First-principles data

LAK on r2SCAN geometries gives a Ga atom (bonded to 4 O; 3.86 Å from the defect) at an O vacancy (charge 0; the missing O was bonded to 2 In and 1 Zn; nearest metals Zn at 1.6 Å, In at 1.9 Å, In at 1.9 Å, Ga at 3.3 Å and Zn at 3.6 Å) in non-crystalline InGaZnO4 formed by cooling at 3 kelvin per picosecond (remark: such values missed their lab check; a learned potential made the glass) a C_Q(⁷¹Ga) of 11.8 MHz.